r2SCAN meta-GGA predicts that FeCoSn₂(001) surface [P2/m] (terminated by a half-occupied layer of CoSn over Sn and 2 Fe and, on the other side, terminated by a half-occupied layer of CoSn over Sn and FeCo) has a surface energy averaged over both terminations of 1.11 J/m2 and a mean surface stress (f_xx + f_yy)/2 (tension positive) of 1.1 N/m.
r2SCAN meta-GGA gives the (001) surface of Ta3Mo5 [Immm] (ending in Mo over Mo and, on the other side, ending in TaMo over TaMo and TaMo) a surface energy averaged over both terminations of 3.05 J/m2 and a mean surface stress (f_xx + f_yy)/2 (tension positive) of 3.9 N/m.